BaInAlGe2 [P3m1] by GGA-PBEsol -> mean atomic volume 26.0 Å^3/atom
HgPtCl6 [C2/m], -1.5% uniaxial strain along [001] by HSE06+D3 -> unit cell dimension a 6.483 angstrom, b-axis length 10.65 angstrom, c-axis length 6.262 angstrom, mass per unit volume 4.961 g/cm^3, average nearest-neighbor distance 2.349 angstrom, shortest Hg nearest-neighbour distance 2.598 angstrom
NaBaScWO6 [F-43m] by r²SCAN (remark: doubtful) -> harmonic mean of the directional hole effective masses 1.577 m_e
Ba2Ca2Ag4As3P [Cm] by HSE06 (remark: doubtful: it includes the strain energy of another functional's geometry) -> ΔH_mix relative to BaCaAg2As2 (P-3m1) and BaCaAg2P2 (P-3m1) 2.185 meV atom⁻¹